DFT results

With r2SCAN, we obtain for ordered Ba0.75Sr0.25 [No. 123] a width of hyperbolic range of 0.00 eV and a mean interband ε2 from 800 to 2500 nm of 21. With r2SCAN, we obtain for Sc2Ag [Pnma] a resistivity times mean free path along worst axis of 55.3 ×10⁻¹⁶ Ω m².